Simulation summary

## monoclinic HfO2 [P21/c], interstitial Ti, net spin 0 μB at charge 0 and 1 μB at charge -1
DD-r²SCAN + one-dimensional multiphonon theory with HSE06 coupling results
remark: the spin is unsure; a lower electronic state was found; from an extrapolated curve; such values missed their lab check badly, and real capture can be far faster
direct multiphonon electron capture cross-section at 300 K, charge state 0: 2.2e-14 cm²